Simulation summary

Within HISS, substitutional Sb on the Mo site (Sb_Mo) (site 1 of 3) in SnMo₃S₇Te [No. 156] (16.7% Sb substitution) is found to have an electronic density of states near the Fermi level (within about 0.4 eV) of 0.081 states/eV per atom.
Ir2Si [Pnma] was studied in r²SCAN+SOC, where its electronic density of states near the Fermi level (within about 0.4 eV) equals 0.458 states/eV per atom.
GaIn₃MgBa [No. 156] was studied in SOGGA11, where its electronic density of states near the Fermi level (within about 0.4 eV) equals 0.516 states/eV per atom and its mixing energy relative to BaMgGa₄ and BaMgIn₄ in the P6/mmm structure equals 17.60 meV atom⁻¹.
The neutral C vacancy (V_C) (site 1 of 3) in Al₂Nb₂Ti₃C₃ [No. 160] (40-site supercell) was studied in PBEsol, where its electronic density of states near the Fermi level (within about 0.4 eV) equals 0.408 states/eV per atom.
A neutral Ni vacancy (site 1 of 3) in Ru2CoNi3Al6 [P3m1] (36-atom cell) was studied in HSE06, where its electronic density of states near the Fermi level (within about 0.4 eV) equals 0.304 states/eV per atom.
A neutral Al-on-Zn antisite in Y3Zn2Al3 [Cmcm] (48-atom cell) was studied in r²SCAN+SOC, where its electronic density of states near the Fermi level (within about 0.4 eV) equals 0.627 states/eV per atom.
Within HSE06, GaZr₅HfSb₂ [No. 38] is found to have an electronic density of states near the Fermi level (within about 0.4 eV) of 0.307 states/eV per atom.
Ti substituting for Zr in Zr [Fm-3m] (1 in 27) was studied in AM05, where its electronic density of states near the Fermi level (within about 0.4 eV) equals 1.506 states/eV per atom.